First-principles data

According to DFT-r2SCAN, V5C3H2 (space group C2/m) has a bulk modulus of 248 GPa.